Computed values

## fcc Cu(111) / fcc Rh(111) interface, most stable of 3 small trial structures, stack order bottom-up, domain matching of 13:12 surface cells, strains within 1.1%, 16° in-plane rotation between close-packed directions, random site exchange of ~25% of atoms between the two interfacial planes
r2SCAN meta-GGA results
remark: the mixing is imposed, and needn't be stable
net Bader charge per area of the lower Cu: 2.4 e/nm²
net Bader charge per area of the upper Rh: -2.4 e/nm²

## the fcc Cu(111) / 7 atomic planes of Ta-terminated rock-salt TaN(111) / fcc Cu(111) junction, listed from the bottom up, matched at 13:9:13 surface cells, strained by up to 1.5%, each crystal's close-packed rows turned from the last one's by 14° then 14°, the two leads aligned
r2SCAN meta-GGA results
remark: an idealized interface
net Bader charge per area of the lower Cu: -5.0 e/nm²
net Bader charge per area of the TaN: 9.5 e/nm²
net Bader charge per area of the upper Cu: -4.5 e/nm²

## the fcc Cu(111) / CsCl-type NiAl(110) junction, listed from the bottom up, matched at 16:8 surface cells, strained by up to 2.6%, each crystal's close-packed rows turned from the last one's by 10°
r2SCAN meta-GGA results
remark: an idealized interface
net Bader charge per area of the lower Cu: -3.0 e/nm²
net Bader charge per area of the upper NiAl: 3.0 e/nm²